Calculated properties

Q: What does r2SCAN+rVV10 give for silicon-alloyed rutile TiO2 containing 1 Si in place of Ti per 8 formula units (pseudomorphic (110) layer on MoO2, Cm symmetry) (remark: not checked against measurements; for one orientation of the dopants)?
A: The fraction of O character at the top of the valence band is 0.94, the fraction of Ti character at the top of the valence band is 0.06, the fraction of Ti character at the bottom of the conduction band is 0.94 and the fraction of O character at the bottom of the conduction band is 0.06.